At the DFT (r2SCAN) level, the (31-2) surface of Ti2V3C4 [C2/m] (ending in Ti2V3C4 over Ti2V3C4) shows an outward relaxation of surface Ti atoms relative to the slab center of -0.02 Å, an outward relaxation of surface C atoms relative to the slab center of 0.08 Å and an outward relaxation of surface V atoms relative to the slab center of -0.15 Å. According to DFT (r2SCAN), the (010) surface of TeO2 [Ima2] (ending in O over TeO2) has an outward relaxation of surface O atoms relative to the slab center of 0.34 Å. At the r2SCAN+rVV10 level, the (10-10) surface of Ho5Sb3 [P63/mcm] (ending in Sb over Ho) shows an outward relaxation of surface Sb atoms relative to the slab center of 0.05 Å. At the DFT (r2SCAN) level, monoclinic Cu2CdGeSe2S2(100) surface [C2] (terminated by half a layer of Cu, with SeS beneath) shows an outward relaxation of surface Cu atoms relative to the slab center of -1.09 Å. At the DFT (r2SCAN) level, zircon lutetium orthovanadate(110) surface (terminated by 2 O, with LuV beneath) shows an outward relaxation of surface O atoms relative to the slab center of 0.04 Å. At the r2SCAN+rVV10 level, orthorhombic BaLaCuSe3(001) surface [Pnma] (Ba-terminated, with Se beneath) shows an outward relaxation of surface Ba atoms relative to the slab center of -0.55 Å. At the DFT (r2SCAN) level, monoclinic aluminum niobate(010) surface [C2/m] (AlNbO4-terminated, with AlNbO4 beneath) shows an outward relaxation of surface Al atoms relative to the slab center of -0.19 Å and an outward relaxation of surface Nb atoms relative to the slab center of 0.04 Å. At the DFT (r2SCAN) level, the (100) surface of FeCr2Se4 [C2/m] (ending in half a plane of Fe over Se) shows an outward relaxation of surface Fe atoms relative to the slab center of -0.55 Å. At the DFT (r2SCAN) level, monoclinic Na6(PO4)2·H2O(101) surface [C2/c] (NaO-terminated, with Na beneath) shows an outward relaxation of surface Na atoms relative to the slab center of -0.04 Å and an outward relaxation of surface O atoms relative to the slab center of 0.10 Å. According to DFT (r2SCAN), NaCl-type zirconium monoarsenide(110) surface (terminated by half a layer of ZrAs, with ZrAs beneath) has an outward relaxation of surface Zr atoms relative to the slab center of -0.36 Å and an outward relaxation of surface As atoms relative to the slab center of 0.13 Å. At the DFT (r2SCAN) level, orthorhombic Pt2NiGe(111) surface [Fmmm] (Pt-terminated, with PtGe beneath) shows an outward relaxation of surface Pt atoms relative to the slab center of -0.14 Å. At the r2SCAN+U level, tetragonal BaCrF4(100) surface [I4/mcm] (terminated by 2 F, with BaCr beneath) shows an outward relaxation of surface F atoms relative to the slab center of -0.18 Å. At the DFT (r2SCAN) level, orthorhombic Na2MgCl4(010) surface [Pbam] (Cl-terminated, with Na beneath) shows an outward relaxation of surface Cl atoms relative to the slab center of -0.08 Å. According to DFT (r2SCAN), a (100) slab of cubic iridium oxide (IrO2) [Pa-3] (O-terminated, with Ir beneath) has an outward relaxation of surface O atoms relative to the slab center of -0.01 Å. At the DFT (r2SCAN) level, the (100) surface of CoC4N6 [Pnnm] (ending in N (out of 3 N) over half a plane of C, 2 N (out of 3 N) and Co) shows an outward relaxation of surface N atoms relative to the slab center of 0.32 Å. According to r2SCAN+rVV10, the (001) surface of AgIn3As2Se2 [P-4m2] (ending in half a plane of Ag over Se) has an outward relaxation of surface Ag atoms relative to the slab center of -1.32 Å. According to DFT (r2SCAN), the (001) surface of V8O15 [P-1] (ending in O over V2O, O and O) has an outward relaxation of surface O atoms relative to the slab center of 0.41 Å. At the r2SCAN+rVV10 level, the (100) surface of CdSb2 [I4122] (ending in half a plane of Cd over Sb) shows an outward relaxation of surface Cd atoms relative to the slab center of -0.83 Å. According to DFT (r2SCAN), the (010) surface of Ag3Sb [Pmmn] (ending in half a plane of AgSb over 2 Ag) has an outward relaxation of surface Ag atoms relative to the slab center of -0.39 Å and an outward relaxation of surface Sb atoms relative to the slab center of 0.02 Å. At the r2SCAN+rVV10 level, the (010) surface of In2SiF6 [Fmmm] (ending in 2 F over In2SiF2) shows an outward relaxation of surface F atoms relative to the slab center of -0.04 Å. At the DFT (r2SCAN) level, orthorhombic CrNiP(210) surface [Pnma] (P-terminated, with Cr beneath) shows an outward relaxation of surface P atoms relative to the slab center of -0.01 Å. According to DFT (r2SCAN), tetragonal Fe3B2(201) surface [P4/mbm] (B-terminated, with Fe beneath) has an outward relaxation of surface B atoms relative to the slab center of -0.09 Å. At the r2SCAN+U level, the (0001) surface of Sr3NiNb2O9 [P-3m1] (ending in half a plane of Ni over SrO3) shows an outward relaxation of surface Ni atoms relative to the slab center of -0.47 Å. At the DFT (r2SCAN) level, tetragonal PrNi2P2(103) surface [I4/mmm] (Ni-terminated, with P beneath) shows an outward relaxation of surface Ni atoms relative to the slab center of -0.34 Å.